Calculated properties

We ran r2SCAN with HSE06 band edges on La$_{5}$Si$_{3}$ in contact with Si(111), with interfacial Er (remark: this method failed its lab check; 4f levels left out) and found that its electron barrier is 0.30 eV and its hole barrier is 0.82 eV.
We ran r2SCAN with HSE06 band edges on α-FeSi2 on InAlAs2(110) (remark: this method failed a lab check: a barrier's change between two contacts on one III–V crystal; this method failed a lab check: a barrier's change between two nitrides or other such compounds on Si or Ge) and found that its electron barrier is 0.53 eV and its hole barrier is 0.83 eV.
We ran r2SCAN+rVV10 with HSE06 band edges on Cd(0001) on C(111) (diamond structure) and found that its electron barrier is 3.86 eV.
When the RuAl(110)–WO$_{3}$(001) (monoclinic tungsten trioxide type) interface is calculated with r2SCAN+rVV10 with HSE06 band edges, the electron barrier is 0.09 eV.
When YNi3 on AlAs(001) is calculated with r2SCAN with HSE06 band edges (remark: this method failed its lab check), the electron barrier is 0.44 eV and the hole barrier is 1.55 eV.
We ran r2SCAN with HSE06 band edges on YGa in contact with β-Ga$_{2}$O$_{3}$(010) (remark: this method failed its lab check) and found that its electron barrier is 0.07 eV and its hole barrier is 4.12 eV.
We ran r2SCAN+rVV10 with HSE06 band edges on the Rh(111)–La$_{2}$SiO$_{5}$(−101) (X1 oxyorthosilicate type) interface and found that its electron barrier is 3.21 eV.
When Zr5Si3 on BeTe(001) is calculated with r2SCAN with HSE06 band edges (remark: this method failed a lab check: a barrier's change between two contacts on one III–V crystal; this method failed a lab check: a barrier's change between two nitrides or other such compounds on Si or Ge), the electron barrier is 1.43 eV and the hole barrier is 0.98 eV.
When RhSn$_{2}$ in contact with InGaP$_{2}$(001) is calculated with r2SCAN with HSE06 band edges (remark: this method failed its lab check), the electron barrier is 1.07 eV and the hole barrier is 0.67 eV.
When Cmcm BaPd(010) on P42/nmc ZrO2(001) is calculated with r2SCAN+rVV10 with HSE06 band edges (remark: this method failed a lab check: a barrier's change between two metals on one substrate), the electron barrier is 0.67 eV and the hole barrier is 5.02 eV.
When Fd-3m LaRh2(110) on F-43m SiC(110) is calculated with r2SCAN+rVV10 with HSE06 band edges (remark: this method failed a lab check: a barrier's change between two metals on one substrate), the electron barrier is 0.82 eV and the hole barrier is 1.40 eV.
We ran r2SCAN+rVV10 with HSE06 band edges on cubic TbHg(111)/apatite Ca$_{5}$P$_{3}$O$_{12}$F(0001) (remark: this method failed a lab check: a barrier's change between two metals on one substrate; 4f levels left out) and found that its electron barrier is 2.50 eV and its hole barrier is 5.05 eV.
When CrP$_{2}$ in contact with AlAs(110) is calculated with r2SCAN with HSE06 band edges (remark: this method failed its lab check), the electron barrier is 0.72 eV and the hole barrier is 1.28 eV.
We ran r2SCAN+rVV10 with HSE06 band edges on the Mo(110)–ZnAl$_{2}$O$_{4}$(001) (spinel type) interface and found that its electron barrier is 2.21 eV.
When Cr$_{3}$Ga in contact with AlN(000-1) is calculated with r2SCAN with HSE06 band edges (remark: this method failed its lab check), the electron barrier is 2.79 eV and the hole barrier is 2.81 eV.
We ran r2SCAN+rVV10 with HSE06 band edges on antiperovskite Ti$_{3}$InN(110)/X$_{1}$-La$_{2}$SiO$_{5}$(010) (remark: this method failed a lab check: a barrier's change between two metals on one substrate) and found that its electron barrier is 1.12 eV and its hole barrier is 5.12 eV.